Calculated properties

DFT-HSE06 gives a (101) slab of tetragonal yttrium orthoniobate (14.0 Å thick film) (remark: doubtful: the cells may differ in a second way, such as a distortion that only some of them made, so their differences needn't come from the stated change) a theoretical Eg^dir of 5.485 eV. As measured, bulk YNbO4 (C2/c) has a band gap of 4.1 eV. DFT-r2SCAN predicts that the (010) surface of Hf2Zr2NbN5 (space group Imm2) (9.0 Å film) has an electronic DOS in a window of about ±0.2 eV centered on the Fermi energy of 0.350 states/eV per atom. WC predicts that tetragonal ZnAl3 (space group P4/mmm, tetragonal) has an electronic DOS in a window of about ±0.2 eV centered on the Fermi energy of 0.398 states/eV per atom. DFT-HSE06 gives a substitutional Al impurity at the Ge site in tetragonal SrAgCuGe2 (space group I-4m2, tetragonal) (10% Al doping) an electronic DOS in a window of about ±0.4 eV centered on the Fermi energy of 0.281 states/eV per atom. DFT-HSE06 gives the (110) surface of Ti2V2GaS8 (space group Imm2) (9.7 Å film) (remark: doubtful) a theoretical bandgap energy of 0.82 eV. r²SCAN+SOC gives Pt substituting for Pd (13-fold site) in Pd3B (space group Pnma) (1 in 24) (remark: doubtful: it includes the strain energy of another functional's geometry) a substitutional energy of 0.00 eV. DFT-r2SCAN predicts that Mg5PbNb2Ir8 (space group Fmm2) (close pair) (remark: doubtful: the average over energy may be far from the value at the Fermi level itself, and can even change the other way) has an electronic DOS in a window of about ±0.4 eV centered on the Fermi energy of 0.346 states/eV per atom. DFT (LDA) predicts that a (001) slab of orthorhombic MnCo2 (space group Cmcm, orthorhombic) (9.7 Å thick film) has a magnetization M of 0.23 μB/atom. DFT-r2SCAN predicts that a (10-10) slab of hexagonal Zr3Ir2RhGa3 (space group P-62m, hexagonal) (18.6 Å thick film) has a surface energy γ of 2.20 J m-2. DFT-PBEsol predicts that a (10-10) slab of hexagonal Ti5Ta (space group P-62m, hexagonal) (17.4 Å thick film) has an average distance from each atom to its closest neighbor of 2.777 Å, an extent of the slab's atomic coordinates along the surface normal of 16.00 Å and a shortest nearest-neighbor distance of 2.657 Å. DFT-PBEsol gives tetragonal MnRu4Ge3 (space group I4/mmm, tetragonal) a cell parameter a of 4.220 Å and a unit-cell parameter c of 11.93 Å. DFT-HSE06 predicts that rhombohedral Tl2MnSnBr6 (space group R-3, rhombohedral) has a magnetization M of 0.50 μB/atom.